First-principles data

According to r2SCAN meta-GGA, TiSi6C7 (space group R3m) has a ΔE_f of -0.31 eV atom⁻¹. According to MS1, TiZrHf2S4Se4 (space group C2/m) (remark: doubtful: it includes the strain energy of another functional's geometry) has a ΔE_f of -1.44 eV atom⁻¹. At the TM level, NaKO (space group P4/nmm) shows a ΔE_f of -1.19 eV atom⁻¹. According to r2SCAN meta-GGA, InCrO2 (space group R-3m) has a ΔE_f of -1.88 eV atom⁻¹.